Simulation summary

methylated amorphous SiO2 (a model of SiOCH), with 2.8 Si-CH3 and 1.4 OH per nm², reaction O-H* + SiHCl3 → O-SiHCl2* + HCl, 1.45 nm² cell, gas at 10 Pa; transition-state theory on rev-vdW-DF2//r2SCAN+rVV10 (remark: this method missed its lab check on sticking probabilities; a higher saddle may lie on the way; one patch of a glass that a learned potential made; the slab may have a lower form); Arrhenius activation energy for reaction from the adsorbed state (250 °C) 0.86 eV; log10 of the surface reaction rate constant relative to the adsorbed state, k in s⁻¹, T = 250 °C 2.9; log10 of the rate constant of the reverse reaction in s⁻¹ at 250 °C 0.2; log10 of the reactive uptake coefficient at 250 °C -9.7